DFT results

SiHCl3 adsorbed on Si-terminated NbSi2(10-12) precovered with 7.8 CH3 per nm² (1.53 nm² cell) was studied in optB88-vdW//rev-vdW-DF2 (remark: the same calculation in rev-vdW-DF2 missed its lab check on clean surfaces; the surface itself rearranges; an adsorbed state may be short-lived; may include a further rebuilding of the surface), where its ΔE_ads relative to the clean surface (positive = weaker adsorption) equals -0.01 eV.

The reaction Al-N + H2 → Al-H + H-N of one molecule with one Al-N bond in glassy Al3O3N (cleavage of one 1.92 Å bond chosen for a low-lying transition state, between an attacked Al bonded to 1 O and 3 N and a leaving N bonded to 4 Al at 101°, 106° and 133° to the cleaved bond) was studied in r2SCAN on r2SCAN+rVV10 geometries (remark: the same calculation in r2SCAN+rVV10 missed its lab check on reaction energies; a learned potential made the glass; other bonds change too; the search is unsure in glasses with a metal), where its reaction energy relative to the gas-phase molecule and the pristine glass (negative = exothermic) equals 0.59 eV.

Within DFT-PBEsol, the band of the N-C stretch of CH3 bonded to N (one mode per cell) at the reacting site after the step NMe2* → NMe* + CH3* (earlier: NMe2 is adsorbed alone) on clean Mo(110) surface (1.1 nm² per periodic cell) (remark: not checked against measurements; the product may have lower forms) is found to have an IR intensity per cell with the field normal to the surface of 11 km/mol.

Within r2SCAN+rVV10, the reaction Zr-O + H2S → Zr-SH + H-O of one molecule with one Zr-O bond in glassy ZrO2 (before any molecule comes, for a single 1.96 Å bond picked because its product lies low, with 6 O on the attacked Zr and 2 Zr on the leaving O at 146° to the bond) (remark: a learned potential made the glass) is found to have a Bader effective charge of the Zr being attacked of 2.64 e and a Bader charge of the leaving oxygen of -1.28 e.

The etch step (*Ge)(*GeH)2GeH + Br2(g) → (*GeH)2GeHBr + *GeBr (Br2 breaking the Ge-Ge back bond) on Ge(110), with one H on each top Ge atom (1.36 nm² cell) was studied in RPBE//r2SCAN+rVV10 (remark: not checked against measurements), where its reaction energy from separated reactants to product equals -0.80 eV.

Within rev-vdW-DF2, the reaction Ni(Me-amd)* → Ni* + Me-amd* on Ni/Si-terminated NiSi(010) (axes b < a < c) (Me-amd: N,N'-dimethylacetamidinate) (remark: the barrier may be too low, as DFT didn't follow the whole path) is found to have a d(Ni–N) at the transition state for the bond being cleaved of 3.67 Å, a magnitude of the imaginary vibrational wavenumber at the saddle point, slab kept rigid of 34 cm-1, a total net Bader charge of the adsorbed species in the TS geometry of -1.08 e and a zero-point energy correction to the forward activation energy of -0.03 eV.

Within r2SCAN+rVV10, tetragonal P4mm PbTiO3 (001) grown on a SrO-terminated SrRuO3(001) bottom electrode and capped with an Au(001) top electrode, in short circuit (TiO2-ended film 17 cation planes thick, cubic perovskite SrRuO3 and fcc Au in-plane matched to the film, abrupt single-domain, polarization pointing down, plane numbering increasing along P) (remark: not checked against measurements; the top electrode is strained by up to 5.7%) is found to have a Bader charge averaged over the cations in cation plane 7 of 2.32 e, a Bader charge averaged over the cations in cation plane 8 of 1.44 e, a Bader charge averaged over the cations in cation plane 9 of 2.32 e, a Bader charge averaged over the cations in cation plane 10 of 1.44 e, a Bader charge averaged over the cations in cation plane 11 of 2.32 e and a Bader charge averaged over the cations in cation plane 12 of 1.43 e.

A C atom (bonded to H and 2 C, and to Ni of the surface) of adsorbed MgCp2 (with a ligand detached from its metal) on clean NiAl(110) (areal coverage of 1.08 per square nanometer) was studied in r2SCAN ΔSCF on r2SCAN+rVV10 geometries (remark: not checked against measurements; partly dissociated, with a bond stretched by over 18%), where its core-level C 1s binding-energy shift (relative to C bonded to H, 2 C and Mg in gaseous MgCp2, after adding the adsorbate-free surface's work function) equals -1.13 eV, its initial-state part of the C 1s shift (relative to C bonded to H, 2 C and Mg in gaseous MgCp2, after adding the adsorbate-free surface's work function) equals 1.45 eV and its final-state (screening) part of the C 1s shift (relative to C bonded to H, 2 C and Mg in gaseous MgCp2, after adding the adsorbate-free surface's work function) equals -2.58 eV.

The reaction HI(g) → I(surface) + 1/2 H2(g) on silicon (100) surface, initially bare with p(2×2) buckled dimers, with 10.2 × 10¹⁴ I atoms/cm² adsorbed (1.18 nm² slab cell) was studied in HSE06//r2SCAN+rVV10 (remark: r2SCAN+rVV10 missed its lab check on metals; a rebuilt layer, which a real surface needn't reach), where its avg. reaction energy, zero to current coverage equals -0.96 eV.

Within HISS, the V_O–V_O complex in HfZrO4 [Pc, monoclinic] (O sites coordinated by 2 Hf + 2 Zr (mean bond 2.19 Å) and by 2 Hf + 2 Zr (mean bond 2.19 Å), magnetic moment 1 μB for q = -1 and 0 μB for q = -2, q = -2 in its metastable geometry) (remark: one charge is never the lowest (negative U); the host also self-traps holes; such values missed their lab check) is found to have an emission bandwidth at 0 K for hole capture by a center of charge -2 of 0.44 eV.

Within DFT-PBEsol, the band of the bend of SiH bonded to three Ru (2 modes per cell) at the reacting site after the step SiH3* → SiH2* + H* (earlier: SiH4 dissociates at its bond to H) on clean Ru(0001) surface (1.0 nm² per periodic cell) (remark: such values missed their lab check in r2SCAN+rVV10; other bonds also changed, which the equation doesn't show; the product may have lower forms) is found to have an intensity-weighted average harmonic wavenumber of 482 cm-1.

Within rev-vdW-DF2, Al(Me-amd) adsorbed on Al-terminated Ni2Al3(10-11) (Me-amd: N,N'-dimethylacetamidinate) is found to have a nearest-neighbor distance from adsorbate Al to surface Al of 2.56 Å, a shortest N-Al distance (adsorbate N, surface Al) of 1.95 Å, a shortest C-Al distance (adsorbate C, surface Al) of 2.13 Å, a length of the Al–N bond in the adsorbed state of 2.03 Å, a d_max(C-N) within the adsorbate of 1.52 Å and a d_C–C of the adsorbed species of 1.53 Å.

Within rev-vdW-DF2, the elementary step NH3* ⟶ NH2* + H* on an Ir(111) surface precovered with hexafluoroacetylacetonate at 1.9 nm⁻² (1.61 nm² cell, hfac: hexafluoroacetylacetonate) (remark: not checked against measurements; the layer rearranges into a higher form than its reference, and a lower one may exist) is found to have a reaction energy with each species adsorbed separately of 0.43 eV.

Within HSE06 on r2SCAN geometries, an O atom (bonded to 1 In, 1 Ga and 2 Zn; 3.95 Å from the defect) at an O vacancy with one H 3.2 Å away (charge -1; as H on metal; the missing O was bonded to 2 In, 1 Ga and 1 Zn; the metals nearest to the vacant site are Ga at 1.5 Å, In at 1.9 Å, In at 2.1 Å, Ga at 3.7 Å and In at 3.8 Å) in amorphous In-Ga-Zn-O (In:Ga:Zn = 4:1:1) (remark: such values missed their lab check; a learned potential made the glass; it may ionize in a larger cell; metals trap two of the electrons, and in HSE06 such forms are almost never as stable as charge +1; includes a lasting rearrangement of the glass) is found to have a ¹⁷O QCC (C_Q) of -3.30 MHz.

Al substituting for Si at the coincidence interface of tetragonal MoSi2(110) with two sheets of graphene (one solute atom per 0.71 nm², matched at 4:13 surface cells, rotated by 13.9°, graphene strained by 2.1% and 1.8%) was studied in rev-vdW-DF2 (remark: not checked against measurements; an idealized interface, with no sites tried inside the graphene), where its impurity segregation energy at the most favourable site with respect to a substitutional lattice site in bulk MoSi2 (negative = exothermic) equals -0.27 eV.

Within rev-vdW-DF2, an ordered monolayer of the phosphonic acid C11H25O4P (R-PO(OH)2 → RPO3H* + H*, R = 11-hydroxyundecyl, H* on a surface anion) on clean AlN(10-10) surface (remark: not checked against measurements; a small difference, which magnifies errors; at one density or more, protons moved, so the layer isn't quite the equation's product; at one density or more, the molecules pull a cation off the surface, and may etch it) is found to have a ΔE_rxn per additional molecule for a coverage change from 3.24 to 4.32 nm⁻² (exothermic if negative) of -3.8 eV.

The V_N–In_Ga complex in wurtzite GaN [P6_3mc, hexagonal] (charge +2, spin 1/2, about Cs symmetry, nucleus: Ga with 4 N at 1.94 to 1.95 Å, 3.29 Å from the atom with the most spin, mean of 2 alike) was studied in DD-PBE0 on HSE06 geometries (remark: rough, as it's sensitive to the k-mesh; the isotropic part lacks core polarization), where its isotropic hf interaction constant a of ⁶⁹Ga equals 18.1 MHz and its ⁶⁹Ga anisotropic hyperfine parameter b (A∥ = a + 2b) equals 1.76 MHz.

Within hybrid DFT (HSE06), As on Sb's site in GaAlSb2 [P-4m2] (an ordered alloy, with the pure elements as reservoirs) (remark: not checked against measurements) is found to have an energy of defect formation with the Fermi level at the gap centre of -0.38 eV, a favoured charge state with the Fermi energy at the middle of the band gap of 0.00 e and a formation energy (charge 0, Fermi level at VBM) of -0.38 eV.

Within PBEsol ΔSCF on r2SCAN+rVV10 geometries, a surface O atom (bonded to Ga and In; accepting an H bond from N; 0.4 Å below the adsorbate-free surface's top heavy atom) beside reacted SiH2(NEt2)2 (turned into C8H23N2Si (with H from the slab, on Ga and O)) on amorphous InGaZnO4 with a surface OH density of 6.9 nm⁻² (areal coverage of 0.43 per square nanometer) (remark: its lab check passed, but had no case like this; one small patch, and a learned potential made the glass; the surface is metastable, as it has a lower form; other products may be lower) is found to have an O 1s BE (vs. E_vac of the adsorbate-free surface, one-point calibration to experiment) of 534.29 eV and a ΔE_B(O 1s) relative to the substrate line of -0.35 eV.

The etch step (*O)SiF3 + H2O(g) → *OH + SiF3(OH)(g) (H2O breaking the last Si-O back bond; once the site has reacted with 2 HF) on non-crystalline SiO2 with free OH at an areal density of 1.4 nm⁻² (reacting Si initially has nearest neighbors F at 1.56, 1.57 and 1.58 Å and O at 1.59 Å and loses its bond to the one at 1.59 Å, 1.45 nm² cell) was studied in transition-state theory on HSE06-D3(BJ)//r2SCAN+rVV10 with a ωB97M-V cluster correction (remark: r2SCAN+rVV10 missed its lab check on barriers; a higher saddle may lie on the way; one patch of a glass that a learned potential made; one site of one small amorphous model; the surface is metastable, as it has a lower form), where its log base 10 of the number of barrier crossings per second per open site from the gas at 25 °C and 1 Torr equals -8.0, its log base 10 of the number of barrier crossings per second per open site from the gas at 250 °C and 1 Torr equals -4.0, its log base 10 of the number of barrier crossings per second per open site from the gas at 600 °C and 1 Torr equals -1.8, its log₁₀ of the surface reaction rate constant k (s⁻¹) from the adsorbed state at 25 °C equals -5.8, its log₁₀ of the surface reaction rate constant k (s⁻¹) from the adsorbed state at 250 °C equals 1.7 and its log₁₀ of the surface reaction rate constant k (s⁻¹) from the adsorbed state at 600 °C equals 5.6.

Within rev-vdW-DF2, the reaction Ti(CH3)Cl3* → Ti(CH2)Cl3* + H* on Al-terminated Al3Ti(110) precovered with 7.1 CH3 per nm² (slab cell with a surface area of 1.4 nm²) (remark: this method missed its lab check on clean surfaces' barriers; an adsorbed state may be short-lived; the layer has a lower arrangement that the search missed; the layer rearranges into a higher form than its reference, and a lower one may exist; the search may have missed a lower arrangement of the layer; the layer is metastable; a lower path may have been missed) is found to have an activation barrier relative to the adsorbed reactant of 1.95 eV.

Within PBE0-D3(BJ)/SMD//B3LYP-D4 with no outer waters, the aqueous conversion of [Fe(C4H2O4)(H2O)4]⁺ (octahedral, sextet, ligand bound by 2 carboxyl O) to [Fe(C4H3O4)(OH)(H2O)3]⁺ (octahedral, sextet, ligand bound by 2 carboxyl O, protonated at carboxyl O) (balanced by liquid water; ligand, in any protonation state: maleate) (remark: not checked against measurements) is found to have a Gibbs energy change under standard-state conditions at 25 °C of 10.6 kJ mol⁻¹.

substitutional nitrogen (N_O) with additional hydrogen near the a-HfO2/a-In2O3 heterointerface (distance from interface 1 into the amorphous In2O3: 0.6 Å) was studied in hybrid DFT (HSE06) (remark: one site in one model; the passivant doesn't stay bonded at the defect; its depth differs with its charge), where its total spin magnetic moment (q = +5) equals 1 Bohr magnetons and its maximum Hirshfeld spin moment on a single atom (N), charge state +5 equals 0.52 Bohr magnetons.

P21/c HfO2 with 9.38% of the cations replaced by Sc and 9.38% by V (fully relaxed Hf26Sc3V3O64 supercell, one special quasi-random structure) was studied in DFT-PBEsol (remark: not checked against measurements), where its calculated electronic band gap (counting any defect levels) equals 1.71 eV.